First-principles data

HSE06 run on SnCuPdSc (F-43m), Si_Sn, 1 of 8 replaced (remark: doubtful: it includes the strain energy of another functional's geometry) finished: substitutional energy = 0.35 eV
r²SCAN+rVV10 run on Ga2Ni5Sb (I4/mmm) finished: formation energy per atom = -0.25 eV atom⁻¹
r²SCAN+rVV10 run on AlPd2Y (P6_3/mmc), Cd_Al, 1 of 8 replaced finished: electronic density of states near the Fermi level (within about 0.4 eV) = 0.513 states/eV per atom
MS-B86bl run on HgCd4Se2Te3 (Cm), As_Te (site 2 of 3), 1 of 9 replaced (remark: doubtful: the moment doesn't fit the electron count, so bands are partly filled on this k-mesh) finished: total spin moment per cell = 0.555 μB, largest single-site spin moment (m_max) = 0.066 μB
rev-vdW-DF2 run on MoW2ZrN2 (P4mm), (110) face, 6.4 Å slab finished: electron work function = 4.12 eV
r²SCAN+D4 run on LuBiO3 (R3c), (11-20) surface, 11.8 Å film finished: surface formation energy = 1.25 J m-2
SCAN+rVV10 run on Ga3As2Sb (P31m), Ge_As (site 2 of 2), 1 of 12 replaced (remark: doubtful: it includes the strain energy of another functional's geometry) finished: substitutional energy = 0.88 eV
rVV10 run on SnNi4Y2Ge3 (P-4m2), neutral Ge_Ni (site 2 of 3), periodic cell with 30 atoms finished: electronic density of states near the Fermi level (within about 0.4 eV) = 0.487 states/eV per atom
HSE06 run on Ga2Pt2Rh (P-3m1), (0001) face, 10.4 Å slab finished: calculated E_g = 0.00 eV
r2SCAN run on Cd3MgS2Te2 (Cm) finished: formation energy per atom = -0.84 eV atom⁻¹
r²SCAN+D3(BJ) run on Rb2AsOF5 (I4mm), (100) surface, 5.9 Å film finished: calculated lowest direct band-gap energy E_dir = 4.403 eV
r2SCAN run on RuPdSrGe2 (I-4m2), neutral Va_Ru, vs. pure elements, 25 atoms/cell finished: E_form = 1.06 eV